Calculated properties

[r2SCAN meta-GGA] SrCl2 (P4_2/mnm): energy of formation = -2.80 eV/atom; vs measured: SrCl2 (Fm-3m): formation enthalpy = -829 kJ/mol (298 K)
[r2SCAN meta-GGA] Sr2Ru2O7 (Ima2): volume = 13.0 Å³/atom
[r2SCAN meta-GGA] YThCrCoSi4 (Pmmn): energy of formation = -0.68 eV/atom
[r2SCAN+rVV10] Tl3In2O5(OH)5 (Pmn2_1): volume = 10.6 Å³/atom
[r2SCAN+rVV10] RhSb (Pnma), no spin: density = 10.13 g/cm³, cohesive energy = 4.84 eV/atom, states at Fermi level = 0.36 per eV per atom; vs measured: RhSb (MnP type, Pnma): density = 10.27 g/cm³ (bracketed value, consistent with X-ray cell)
[r2SCAN meta-GGA] Zn2Ga3MoO8 (P222_1): theoretical band gap = 0.97 eV
[r2SCAN meta-GGA] Mo2CoNiPt3 (Cm): net moment = 0.00 μB/atom
[r2SCAN+U+rVV10] Mn2WO7 (P2_1/c): density = 6.70 g/cm³, energy above competing phases = 47 meV/atom
[G0W0 from HSE06 with spin-orbit coupling] InGe2As (I-42d), start: HSE06: margin of the class by G0W0 = 0.10 eV, inversion energy by G0W0 (negative if inverted) = -0.10 eV, lasting inversion energy by G0W0 = -0.10 eV
[r2SCAN meta-GGA] CsRuClO6 (P-1): energy of formation = -0.86 eV/atom
[r2SCAN meta-GGA] BaCdAlF7 (Cmce): energy of formation = -3.60 eV/atom
[r2SCAN meta-GGA] CuIn2Ge2N5 (R-3m): net moment = 0.00 μB/atom